Formula  System  Method  Remark  Result
dissociation of adsorbed C₂H₂ into adsorbed CHC and H on O-precovered Mo(110) (10.7 O atoms per nm²)  surface cell area 1.12 nm²  optB88-vdW//rev-vdW-DF2  not checked against measurements; the layer rearranges into a lower form than its reference; the layer has a lower arrangement that the search missed  reaction energy with each species adsorbed separately 0.65 eV
α-cristobalite SiO₂(101) with 4.9 Q3 silanols (single Si-OH) per nm²  reaction O-SiH(NMe2)2* + H2O → O-SiH(NMe2)(OH)* + HNMe2 (co-reactant's ligand exchange; following O-H* + SiH(NMe2)3 → O-SiH(NMe2)2* + HNMe2; the grafted Si is bonded to one O of the surface), 1.63 nm² surface cell  ωB97M-V//r2SCAN+rVV10 with a CCSD(T) cluster correction  not checked against measurements; other bonds change too; the by-product is still bonded  reaction energy from separated reactants to adsorbed products, before desorption -0.34 eV; energy of desorption of the gaseous product -0.04 eV
Al(N(CH₃)₂)(Me-amd)* → Al(Me-amd)* + N(CH₃)₂* on the Al/Co-terminated CoAl(110) surface  Me-amd: N,N'-dimethylacetamidinate  optB88-vdW//rev-vdW-DF2  this method puts whole depositions too far uphill  reaction energy with each species adsorbed separately 0.38 eV
CH₂C(O)CHNCHO* fragmentation step giving OCHNCHCO* + CH₂* on an Cu(111) slab  -  RPBE//rev-vdW-DF2  not checked against measurements  reaction energy with each species adsorbed separately 1.31 eV
SiH₂* → SiH* + H* on Ni(111)  -  rev-vdW-DF2  not checked against measurements  reaction energy with each species adsorbed separately -0.33 eV
bare TiN(100)  reaction HfCp(OMe)3 → Hf(C5H5)(OMe)2* + OMe* (HfCp(OMe)3 = (cyclopentadienyl)trimethoxohafnium), 1.16 nm² cell  optB88-vdW//r2SCAN+rVV10  not checked against measurements  energy change of reaction from isolated reactants to adsorbed products -2.50 eV
amorphous Si₃N₄ with 4.3×10¹⁴ cm⁻² NH₂ and 4.3×10¹⁴ cm⁻² NH  reaction N-H* + Ru(EtCp)(dmpd) → N-Ru(EtCp)* + Hdmpd (Ru(EtCp)(dmpd) = (2,4-dimethylpentadienyl)(ethylcyclopentadienyl)ruthenium) at a full inhibitor layer of acetic acid (bound by AcOH + NH2* → C2H3O2* + NH3; 4.3 per nm²), 1.16 nm² supercell  ωB97M-V//r2SCAN+rVV10  not checked against measurements; its edge-sharing tetrahedra may be unusually reactive; one patch of a glass that a learned potential made; the slab has a lower form  energy change of reaction from isolated reactants to adsorbed products 0.36 eV; E(separated products) − E(separated reactants) 1.51 eV
the reaction Rh(C2H5)(CO)2* + H* → Rh(CO)2* + C2H6* on Rh(111)  -  RPBE//rev-vdW-DF2  this method puts whole depositions too far uphill  reaction energy with each species adsorbed separately -0.14 eV
SiCl₃F_ads → SiCl₂F_ads + Cl_ads on silicon-terminated CoSi₂(111)  -  optB88-vdW//rev-vdW-DF2  not checked against measurements  reaction energy with each species adsorbed separately -0.66 eV
dissociation of adsorbed BH₃ into adsorbed BH₂ and H on Cl-precovered Ru(0001) (5.9 Cl atoms per nm²)  surface cell area 1.02 nm²  optB88-vdW//rev-vdW-DF2  not checked against measurements  reaction energy with each species adsorbed separately -0.22 eV
CH₃NH₂* dissociation to CH₃* and NH₂* on the silicon-terminated hexagonal MoSi₂(101̄1) surface  -  r2SCAN+rVV10//rev-vdW-DF2  not checked against measurements  reaction energy with each species adsorbed separately -1.21 eV
amorphous HfO₂ with 6.7 OH/nm²  reaction [C2H3O2]* + HfCp2Me2 → Me* + [C2H3O2]Hf(C5H5)2Me* (HfCp2Me2 = bis(cyclopentadienyl)dimethylhafnium) at a full inhibitor layer of acetic acid (bound by AcOH + OH* → C2H3O2* + H2O; 6.7 per nm²), 1.19 nm² supercell  r2SCAN+rVV10  not checked against measurements; one patch of a glass that a learned potential made  energy change of reaction from isolated reactants to adsorbed products 0.97 eV
reaction Hf(CH3NCH2)(N(CH3)2)3* → Hf(N(CH3)2)3* + CH3NCH2* on Hf/N-terminated HfN(100)  -  r2SCAN+rVV10//rev-vdW-DF2  this method puts whole depositions too far uphill; the program warned about an electronic state  reaction energy with each species adsorbed separately 0.59 eV
amorphous Al₂O₃ with 7.2 OH/nm²  reaction CF3C2H4SH → C3H4F3S* + H* (by S-H scission), 1.11 nm² supercell  ωB97M-V//r2SCAN+rVV10  not checked against measurements; one patch of a glass that a learned potential made; the slab has a lower form  energy change of reaction from isolated reactants to adsorbed products -0.64 eV
CH₃NHCH₂* → CH₃NHCH* + H* on Ir(111)  -  rev-vdW-DF2  not checked against measurements  reaction energy with each species adsorbed separately -0.18 eV
the reaction RhF6* + SiH3* → RhF5* + SiH3F* on Si-terminated MnP-type RhSi(011) (axes b < a < c)  -  optB88-vdW//rev-vdW-DF2  this method puts whole depositions too far uphill  reaction energy with each species adsorbed separately -1.77 eV
CH₂N_ads → HCN_ads + H_ads on silicon-terminated Mo₅Si₃(110)  -  optB88-vdW//rev-vdW-DF2  not checked against measurements  reaction energy with each species adsorbed separately 0.46 eV
surface reaction CH₂CNH* → CH₂CN* + H* on the Ni-terminated δ-Ni₂Si(100) surface (axes b < a < c)  -  optB88-vdW//rev-vdW-DF2  not checked against measurements  reaction energy with each species adsorbed separately 0.00 eV
HF* ⟶ F* + H* dissociation on the Si-terminated (111) facet of TiSi₂ (C54 phase)  -  rev-vdW-DF2  not checked against measurements  reaction energy with each species adsorbed separately -1.18 eV
decomposition of adsorbed SiCl₃N(C(CH₃)(NCH(CH₃)₂))(CH(CH₃)₂) to adsorbed N,N'-diisopropylacetamidinate and adsorbed SiCl₃ on the silicon-terminated (111) surface of NiSi₂  iPr-amd: N,N'-diisopropylacetamidinate  RPBE//rev-vdW-DF2  not checked against measurements; a lower, chelated state may have been missed  reaction energy with each species adsorbed separately -0.83 eV
reaction Ta(N(CH3)2)2* + H* → Ta(N(CH3)2)* + HN(CH3)2* on Al-terminated Al3Ta(110)  -  rev-vdW-DF2  this method puts whole depositions too far uphill  reaction energy with each species adsorbed separately 0.39 eV
HN(CH₃)₂_ads → N(CH₃)₂_ads + H_ads on silicon-terminated Mo₃Si(110)  -  optB88-vdW//rev-vdW-DF2  not checked against measurements  reaction energy with each species adsorbed separately 0.28 eV
step in which adsorbed NH₂ and adsorbed O react to give adsorbed NH and adsorbed OH on Co/Si-terminated CoSi(100)  -  rev-vdW-DF2  not checked against measurements  reaction energy with each species adsorbed separately 0.42 eV
Ir(CH₂CCH₂)* → Ir* + CH₂CCH₂* on the Si-terminated IrSi(011) surface (b < a < c)  -  rev-vdW-DF2  this method puts whole depositions too far uphill  reaction energy with each species adsorbed separately 0.58 eV